Computed values

* GeNi₃ [I4/mmm]: GGA-PBEsol average volume per atom 11.0 A^3/atom
* Sn₄Ti₆Zr [R3̄m], neutral Sn self-interstitial, 33-atom cell, from the pure elements: r2SCAN+D3(BJ)-ATM formation energy E_f 3.48 eV
* Ga2Al4As3Sb3 [Pm], neutral Al-on-As antisite (site 1 of 3), 24-atom cell: r²SCAN mean radial displacement of the defect's first coordination shell (positive outward) 0.034 Å, maximum host-atom displacement 0.146 Å
* NaLiO2 [P63/mmc]: SCAN+rVV10 (remark: doubtful: it includes the strain energy of another functional's geometry) formation energy -1.52 eV atom⁻¹
* ilmenite-type GeMgO₃, Nb substituting for Ge, 1 in 8: PBEsol+SOC total spin moment ms of the cell 0.984 μ_B, largest local spin magnetic moment μ_spin 0.638 μ_B, largest orbital moment magnitude on any atom 0.006 μ_B
* Ga₂In₃P₃Sb₂(010) slab [Cm], 4.2 Å film: HISS (remark: doubtful: it includes the strain energy of another functional's geometry) surface formation energy 0.48 J m-2
* Ag₂F₈GaNi(010) slab [Cmmm], 7.4 Å film: GGA-PBEsol density of states within about 0.2 eV of the Fermi energy 0.437 states/eV per atom, spin polarisation near the Fermi level -24.66 %, largest local spin magnetic moment μ_spin 1.263 μ_B
* Al₃Pd [Pnma]: r²SCAN lattice parameter along the a axis 6.586 Å, b lattice parameter 7.885 Å, cell parameter along the c axis 4.994 Å